Calculated properties

Task: estimate the r²SCAN+U result for MnCo3F12 in P-1.
Answer: theoretical density 3.96 g/cm^3 and formation energy ΔE_cp relative to the most competing phases 16 meV per atom

Task: estimate the r²SCAN result for TiCa2O4 in Fd-3m.
Answer: theoretical density 3.40 g/cm^3, formation energy ΔE_cp relative to the most competing phases 88 meV per atom and cohesive energy 6.19 eV atom⁻¹

Q: What does r²SCAN give for FeMoN2 in P63/mmc?
A: The theoretical density is 7.69 g/cm^3, the formation energy ΔE_cp relative to the most competing phases is -19 meV per atom, the cohesive energy is 5.37 eV atom⁻¹ and the Fermi-level density of states is 0.38 per eV per atom.

Task: estimate the r²SCAN result for WZn2HgN4 in Pmn21.
Answer: theoretical density 8.89 g/cm^3, formation energy ΔE_cp relative to the most competing phases 215 meV per atom and cohesive energy 3.94 eV atom⁻¹

Q: What does r²SCAN give for Hg2RbF6 in P4/m?
A: The theoretical density is 5.75 g/cm^3, the cohesive energy is 2.56 eV atom⁻¹ and the Fermi-level density of states is 0.336 per eV per atom.

Task: estimate the r²SCAN result for Li3SCl in R3m.
Answer: theoretical density 1.68 g/cm^3, formation energy ΔE_cp relative to the most competing phases 25 meV per atom and cohesive energy 3.51 eV atom⁻¹

Q: What does r²SCAN+rVV10 give for sulvanite-type TaCu3S4?
A: The theoretical density is 5.13 g/cm^3, the formation energy ΔE_cp relative to the most competing phases is -39 meV per atom and the cohesive energy is 4.83 eV atom⁻¹.

Task: estimate the r²SCAN+U result for Co2Cs3O5 in Cm.
Answer: theoretical density 4.86 g/cm^3 and formation energy ΔE_cp relative to the most competing phases 33 meV per atom

Q: What does r²SCAN give for NbCo4Be2Si2 in P4/nmm?
A: The theoretical density is 7.07 g/cm^3, the formation energy ΔE_cp relative to the most competing phases is 28 meV per atom, the cohesive energy is 5.19 eV atom⁻¹ and the Fermi-level density of states is 0.32 per eV per atom.

Q: What does r²SCAN give for CrCaF4 in P4/mcc?
A: The theoretical density is 3.36 g/cm^3, the formation energy ΔE_cp relative to the most competing phases is 129 meV per atom and the cohesive energy is 4.89 eV atom⁻¹.

Q: What does r²SCAN+U give for FeCoCs2O6 in P21/m?
A: The theoretical density is 4.17 g/cm^3 and the formation energy ΔE_cp relative to the most competing phases is 235 meV per atom.

Q: What does r²SCAN give for AgCo3CrSe5 in P3m1?
A: The theoretical density is 5.70 g/cm^3 and the cohesive energy is 3.70 eV atom⁻¹.

Q: What does r²SCAN+rVV10 give for FeHf5Te2 in I4/mcm?
A: The theoretical density is 12.36 g/cm^3, the formation energy ΔE_cp relative to the most competing phases is 67 meV per atom, the cohesive energy is 5.85 eV atom⁻¹ and the Fermi-level density of states is 0.50 per eV per atom.

Task: estimate the r²SCAN result for NiZn5Ga in C2/m.
Answer: theoretical density 7.50 g/cm^3, formation energy ΔE_cp relative to the most competing phases 107 meV per atom, cohesive energy 2.17 eV atom⁻¹ and Fermi-level density of states 0.24 per eV per atom

Task: estimate the r²SCAN result for Si7B6O23 in R3.
Answer: theoretical density 2.04 g/cm^3, formation energy ΔE_cp relative to the most competing phases 37 meV per atom and cohesive energy 6.54 eV atom⁻¹

Task: estimate the r²SCAN+U result for CrAlO3 in R3c.
Answer: theoretical density 4.61 g/cm^3